DFT results

At the RPBE on r2SCAN+rVV10 geometries level, the short-circuited Ir/o-Hf0.5Zr0.5O2/Ir heterostructure (polar Pca2_1 phase, all layers (111)-oriented) (6 cation planes thick, ordered alloy, fcc Ir strained to fit the film, abrupt single-domain model, polarization counted from cubic fluorite, with 1/2 O removed and 1/2 F added for each outermost cation at its top interface, polarized toward the top interface) (remark: not checked against measurements) shows a change in the top electron barrier on going from the stoichiometric to the off-stoichiometric interface of -0.20 eV. At the PBEsol on r2SCAN+rVV10 geometries level, a shorted capacitor of polar (Pca21) Hf0.5Zr0.5O2 (001) between Ti-ended TiN(111) electrodes (8 cation planes thick, ordered alloy, rock-salt TiN strained to fit the film, abrupt single-domain model, polarization counted from cubic fluorite, with 1/2 O removed and 1/2 F added for each outermost cation at its top interface, polarized toward the top interface) (remark: not checked against measurements; the reference film became distorted at an interface) shows a change in the top electron barrier on going from the stoichiometric to the off-stoichiometric interface of 0.35 eV. At the TASK on r2SCAN+rVV10 geometries level, the short-circuited Pt/o-Hf0.5Zr0.5O2/Pt heterostructure (polar Pca2_1 phase, all layers (111)-oriented) (6 cation planes thick, ordered alloy, fcc Pt strained to fit the film, abrupt single-domain model, polarization counted from cubic fluorite, with 1/2 O added and 1/2 H added for each outermost cation at its top interface, polarized away from the top interface) (remark: not checked against measurements; an electrode reconstructed; an electrode reconstructed in the reference capacitor) shows a change in the top electron barrier on going from the stoichiometric to the off-stoichiometric interface of 0.62 eV. According to LDA on r2SCAN+rVV10 geometries, a shorted capacitor of polar (Pca21) ZrO2 (111) between Ru(0001) electrodes (6 cation planes thick, hcp Ru strained to fit the film, abrupt single-domain model, polarization counted from cubic fluorite, with 1/2 N added for each outermost cation at its top interface, polarized away from the top interface) (remark: not checked against measurements) has a change in the top electron barrier on going from the stoichiometric to the off-stoichiometric interface of 0.26 eV. According to r2SCAN+rVV10, a hexagonal wurtzite AlN(0001) slab between the Ti-terminated (111) surfaces of two TiN electrodes shorted together (8 cation planes thick, rock-salt TiN strained to fit the film, abrupt single-domain model, with 1 N added for each outermost cation at its top interface, polarized away from the top interface) (remark: not checked against measurements; an electrode reconstructed; sensitive to spin in the reference capacitor) has a change in the top electron barrier on going from the stoichiometric to the off-stoichiometric interface of 1.71 eV. At the TASK on r2SCAN+rVV10 geometries level, (001)-oriented polar orthorhombic Hf0.5Zr0.5O2 (space group Pca2_1) between short-circuited oxygen-terminated RuO2(100) electrodes (8 cation planes thick, ordered alloy, rutile RuO2 strained to fit the film, abrupt single-domain model, polarization counted from cubic fluorite, with 1/2 O removed and 1/2 N added for each outermost cation at its top interface, polarized toward the top interface) (remark: not checked against measurements; an electrode reconstructed; the film became distorted at an interface; sensitive to spin in the reference capacitor; the reference film became distorted at an interface) shows a change in the top electron barrier on going from the stoichiometric to the off-stoichiometric interface of -0.24 eV. According to r2SCAN+rVV10, a shorted capacitor of polar (Pca21) Hf0.5Zr0.5O2 (001) between Mo(110) electrodes (8 cation planes thick, ordered alloy, bcc Mo strained to fit the film, abrupt single-domain model, polarization counted from cubic fluorite, with Ti in place of all the outermost cations at its top interface, polarized toward the top interface) (remark: not checked against measurements) has a change in the top electron barrier on going from the stoichiometric to the off-stoichiometric interface of 0.69 eV. At the RPBE on r2SCAN+rVV10 geometries level, a shorted capacitor of polar (Pca21) ZrO2 (001) between Ti-ended TiN(111) electrodes (8 cation planes thick, rock-salt TiN strained to fit the film, abrupt single-domain model, polarization counted from cubic fluorite, with 1/2 O added for each outermost cation at its top interface, polarized away from the top interface) (remark: not checked against measurements; a band edge is near the Fermi level in r2SCAN+rVV10, so carriers may spill into the film; electrons in the film probably pin an interface's barrier; a band edge is near the Fermi level in r2SCAN+rVV10, so carriers may spill into the film in the reference capacitor; electrons in the film probably pin an interface's barrier in the reference capacitor) shows a change in the top electron barrier on going from the stoichiometric to the off-stoichiometric interface of -0.24 eV. At the LDA on r2SCAN+rVV10 geometries level, an MFM capacitor at 0 V (ferroelectric: tetragonal P4mm BaTiO3 (001), both electrodes: Pt (001)) (17 cation planes thick, ending in TiO2, fcc Pt strained to fit the film, abrupt single-domain model, with Sn in place of all the outermost cations at its top interface, polarized toward the top interface, reached by spontaneous reversal from the opposite polarity) (remark: not checked against measurements; carriers spilled into the film in r2SCAN+rVV10, so barriers and fields reflect a pinned band edge, not the interface in the reference capacitor) shows a shift of the top interface's electron barrier from the stoichiometric interface's (with the stoichiometric capacitor polarized the opposite way) of 1.05 eV. According to TASK on r2SCAN+rVV10 geometries, a short-circuited Mo(110)/wurtzite Al0.67Sc0.33N(0001)/Mo(110) capacitor (8 cation planes thick, ordered alloy with zigzag chains of the rarer cation, bcc Mo strained to fit the film, abrupt single-domain model, with Hf in place of all the outermost cations at its top interface, polarized away from the top interface) (remark: not checked against measurements) has a change in the top electron barrier on going from the stoichiometric to the off-stoichiometric interface of -0.16 eV. According to RPBE on r2SCAN+rVV10 geometries, a short-circuited metal-ferroelectric-metal capacitor with (001)-oriented Pca21 Hf0.5Zr0.5O2 and RuAl(110) electrodes (8 cation planes thick, ordered alloy, CsCl-type RuAl strained to fit the film, abrupt single-domain model, polarization counted from cubic fluorite, with 1/2 O removed for each outermost cation at its top interface, polarized away from the top interface) (remark: not checked against measurements) has a change in the top electron barrier on going from the stoichiometric to the off-stoichiometric interface of -0.21 eV. At the LDA on r2SCAN+rVV10 geometries level, a Pca2_1 Hf0.5Zr0.5O2(001) ferroelectric capacitor with Si-terminated CoSi2(001) electrodes under short-circuit boundary conditions (8 cation planes thick, ordered alloy, fluorite-type CoSi2 strained to fit the film, abrupt single-domain model, polarization counted from cubic fluorite, with 1/2 O removed and 1/2 N added for each outermost cation at its top interface, polarized away from the top interface) (remark: not checked against measurements; the electrode is strained by up to 5.1%) shows a change in the top electron barrier on going from the stoichiometric to the off-stoichiometric interface of 0.00 eV.